crystal & space group & theory & result \\
\hline
tetragonal GeP₄PbZn₂ & No. 82 & SevenNet-l3i5+D3(BJ) (machine-learned potential) & Voigt–Reuss–Hill shear modulus 23.28 GPa; VRH Young's modulus 62.57 GPa; highest zone-center phonon frequency of the computed cell 332.0 cm⁻¹; excess enthalpy over a mechanical mixture of I4̄2d ZnGeP₂ and I4̄2d ZnPbP₂ -5.769 meV per atom; Poisson's ratio (Voigt–Reuss–Hill average) 0.344; isotropic aggregate V_P 4.386 km/s \\
InGaAlSb3 & Cm & DFT-LDA & V/N 29.9 Å3/atom \\
tetragonal Ag₂BePbSe₄ & No. 82 & PET-OMat-S (machine-learned potential) & lowest zone-centre optic mode frequency (negative when imaginary) 34.06 cm⁻¹ \\
K3HfZr2Te6 & Cm & mTASK & density of states within about 0.4 eV of the Fermi energy 0.473 states/eV per atom \\